HSE run on ordered AlSb0.5As0.5 in P-4m2, silver-on-aluminum substitution, chemically ordered alloy (remark: spin-orbit coupling matters here, and is left out; less sure for a partly filled d or f shell) finished: (2-/-) defect level above the top of the valence band = 0.97 eV, (2-/-) defect level below the bottom of the conduction band = 0.37 eV
LC-ωPBE-D3(BJ)/SMD//B3LYP-D4 run on aq. reaction producing H2SO4 + Si(OH)3(OGeH3) from S(O)2(OH)(OOH) + Si(OH)3(GeH3), in pure water, 1 M undissociated molecules, continuum solvation only (remark: checked against only a few measurements) finished: reaction free energy at 25 °C = -489.1 kJ/mol
r²SCAN run on amorphous GaZnO_x (Ga/Zn = 1/1), O atom (bonded to 2 Ga and 1 Zn; 2.65 Å from the defect) at an O vacancy holding one H (charge -1; as H on metal; the missing O was bonded to 2 Ga and 2 Zn; nearest metals Ga at 1.7 Å, Zn at 2.1 Å, Ga at 2.3 Å, Zn at 2.4 Å and Zn at 2.8 Å) (remark: such values missed their lab check; a learned potential made the glass; it may ionize in a larger cell; metals trap two of the electrons; the sign means little, as η is near 1) finished: C_Q(¹⁷O) = -4.36 MHz, ηQ = 0.98
r²SCAN run on P6_3mc InN with a substitutional C_In concentration of 4.5×10²⁰ cm⁻³ (1.39% of In sites), periodic charge-neutral dopants, lattice of the undoped crystal from r2SCAN, site point group m, no spin-orbit coupling (remark: not checked against measurements) finished: n/ND = 1
HSE run on w-AlN, carbon-on-nitrogen substitution paired with an oxygen-on-nitrogen substitution, charge +1, spin 1/2, about C1 symmetry, nucleus: Al with 3 N at 1.88 to 1.90 Å and 1 C at 1.95 Å, 1.95 Å from the atom with the most spin (remark: the isotropic part lacks core polarization) finished: principal ²⁷Al hyperfine coupling of smallest magnitude = -20.2 MHz, ²⁷Al principal hyperfine constant Aii (middle in magnitude) = -24.9 MHz, principal ²⁷Al hyperfine coupling of largest magnitude = -25.5 MHz
HSE06 on r2SCAN geometries run on amorphous GaZnO_x (Ga/Zn = 5/1), O atom (bonded to 3 Ga at 1.85 to 2.06 Å), undefected host, quenched structure no. 5 (remark: such values missed their lab check; a learned potential made the glass) finished: C_Q(¹⁷O) = 4.99 MHz
CCSD(T)//ωB97X-D3(BJ) run on gas-phase dissociative electron attachment e⁻ + Pt(MeCp)Me → PtMe + MeCp⁻ (remark: not checked against measurements; a ground state's spin is unsure) finished: thermodynamic threshold energy at 0 K = 1.00 eV
TASK run on Si_Al point defect close to the interface of amorphous Al2O3 on amorphous SiO2, interface 2, depth 1.0 Å into a-Al2O3, 4 oxygen neighbors (remark: one site in one model; a metastable level in HSE06; the same calculation in HSE06 missed its lab check) finished: 0/-1 CTL referenced to the VBM of amorphous Al2O3 = 4.77 eV
PBE0-D4//rev-vdW-DF2 run on formation of gas-phase BiBr3 from crystalline BiBr3, layered crystal, C2/m, 2 formula units in the primitive cell (remark: the same calculation in rev-vdW-DF2 missed its lab check on differences between like compounds) finished: energy of sublimation in the static-lattice approximation = 141.0 kJ/mol, heat of sublimation at 298 K = 136.1 kJ/mol, D4 dispersion correction to the static sublimation energy = 83.4 kJ/mol
PBE0-D3(BJ)//ωB97X-D3(BJ) run on the gas-phase ligand exchange SiH(N(CH3)2)3 + AlCl3 → SiHCl(N(CH3)2)2 + Al(N(CH3)2)Cl2 (remark: not checked against measurements) finished: 298 K reaction enthalpy = 7.0 kJ/mol
RPBE//rev-vdW-DF2 run on reaction Mo(cyclo[CCHCHCHCH])(Cp)* → Mo(Cp)* + cyclo[CCHCHCHCH]* on Mo/Si-terminated tetragonal MoSi2(110) (remark: this method puts whole depositions too far uphill; an adsorbate's ring lies on the surface, and has nearly left its metal) finished: reaction energy for separately adsorbed reactants and products = 0.11 eV
harmonic transition-state theory on RPBE//rev-vdW-DF2 run on splitting of Ru(C6H6)* into Ru* and C6H6* on Al-terminated RuAl(100) precovered by 9.3 Al per square nanometre, lateral cell area: 1.07 nm² (remark: only an estimate, as no saddle converged) finished: decadic logarithm of the forward rate coefficient in s⁻¹ at 200 °C = 4.1, decadic logarithm of the forward rate coefficient in s⁻¹ at 300 °C = 5.8, decadic logarithm of the forward rate coefficient in s⁻¹ at 400 °C = 6.9, common logarithm of the rate constant of the back reaction in s⁻¹ per site, at 300 °C and unit coverages = 10.0
HSE06 ΔSCF run on monoclinic HfO2(001) on amorphous SiO2, O atom (bonded to 1 H at 0.97 Å and 2 Hf at 2.00 to 2.30 Å; bonded to the added H; 0.2 Å into the monoclinic HfO2 from the interface) at interstitial H (charge +1; 0.5 Å into the amorphous SiO2 from the interface) in a stack (remark: atoms' shifts narrowly missed their lab check; one small model of the interface) finished: O 1s CLS vs. the average BE in the defect-free m-HfO2 interior = 2.17 eV
r2SCAN+rVV10 run on wurtzite AlN(0001) capacitor with short-circuited Pt(111) electrodes, 8 cation planes thick, fcc Pt strained to fit the film, single domain, with 1/3 F added for each outermost cation at its top interface (remark: not checked against measurements; an electrode reconstructed; an interface reacted; such voltages were far off in lab checks, mostly with the wrong sign) finished: Vbi at D = 0 (top electron barrier minus bottom) = -0.54 V
optB88-vdW//rev-vdW-DF2 run on the reaction iPr-amd* → CH3CH(CH3)NCCH3* + CH3CH(CH3)N* on Al-terminated Ni2Al3(10-11), iPr-amd: N,N'-diisopropylacetamidinate (remark: not checked against measurements) finished: reaction energy for separately adsorbed reactants and products = -0.95 eV
r2SCAN ΔSCF on r2SCAN+rVV10 geometries run on α-cristobalite SiO2(101) with 4.9 Q³ silanols/nm², surface O atom (bonded to H and Si, and to Y of the adsorbate; donating an H bond to O; 0.1 Å below the adsorbate-free surface's top heavy atom) beside the adsorbed product of the step O-H* + Y(MeCp)3 → O-Y(MeCp)2* + MeCpH, adsorption density 0.61 nm⁻² (remark: its lab check passed, but had no case like this; the product may have lower forms) finished: O 1s core-level binding energy (CLBE, from the surface's pre-adsorption vacuum level, aligned to one measured peak) = 539.07 eV, ΔBE(O 1s) vs. the substrate peak = 1.10 eV, initial-state contribution to the O 1s core-level shift relative to the substrate peak = 1.02 eV, O 1s XPS shift due to final-state effects, measured from the substrate's own peak = 0.08 eV